Calculated properties

crystal & symmetry & theory & result \\
\hline
orthorhombic Ta$_2$NiS$_5$ & Cmcm, orthorhombic & r²SCAN & density 5.81 g/cm³; energy above competing phases -17 meV/atom; cohesive energy 5.49 eV/atom; states at Fermi level 0.08 per eV per atom \\
Sr2LuNbO6 & P21/c & r²SCAN & density 6.50 g/cm³; energy above competing phases -47 meV/atom; cohesive energy 6.54 eV/atom \\
hexagonal In$_4$Co$_2$Hf$_3$ & P-6, hexagonal & r²SCAN & net moment 0.0 μB per atom \\
trigonal TaTiLaO$_6$ & P312, trigonal & r²SCAN & net moment 0.0 μB per atom \\